Simulation summary

Calculations on TiCoAs in Pnma with r²SCAN yield a plasma frequency of 0.95 eV, a rms Fermi velocity of 1.70 ×10⁵ m/s, a resistivity times mean free path of 103 ×10⁻¹⁶ Ω m², a lowest plasma frequency of 0.84 eV, a highest plasma frequency of 1.06 eV and a resistivity times mean free path along best axis of 86.0 ×10⁻¹⁶ Ω m².
With r²SCAN, we obtain for tetragonal CaYCu2 in P4/mmm a mean Bader charge (Ca) of 1.29 e, a mean Bader charge (Y) of 1.50 e and a mean Bader charge (Cu) of -1.40 e.